Calculations on orthorhombic Co3NiCu2 (#38) with HSE yield a theoretical band gap of 0.00 eV.

With MACE-MPA-0 (machine-learned potential), we obtain for cubic HfAgZn2 (#225) a bulk modulus of 105 GPa.

Calculations on tetragonal CsRbK2Ca4Bi4 (#107) (in the unit cell of CsRbK2Ca4Sb4) with HSE yield a mean distance to the nearest neighbour of 3.354 Å and a mean distance from the Bi site to its 4 nearest neighbours of 3.208 Å.

With HSE06+D3(BJ), we obtain for monoclinic TiSnSSe3 (#8) a density of states within about 0.2 eV of the Fermi level of 0.130 states/eV per atom.

With PET-OMat-S (machine-learned potential), we obtain for rhombohedral Au3NbS3Se (#160) (in the unit cell of Ag3NbS3Se) an elastic constant C44 of 18.74 GPa, a Poisson's ratio (Hill average) of 0.273, a longitudinal speed of sound in a polycrystal of 2.845 km/s, a transverse speed of sound in a polycrystal of 1.589 km/s and an elastic Debye temperature of 172.4 K.

With PET-OMAD-S (machine-learned potential), we obtain for tetragonal PbSnCdSe3 (#107) (remark: without LO-TO splitting) a top optical phonon of 158 cm⁻¹.

With PET-OMat-S (machine-learned potential), we obtain for Lu2S3 (Pnma) (-1% uniaxial strain along [001]) an energy relative to the unstrained cell of 0.474 meV/atom and a uniaxial stress, positive in tension of -0.755 GPa.

With HSEsol, we obtain for rhombohedral La5Lu3Sb8 (#166) a theoretical band gap of 0.00 eV.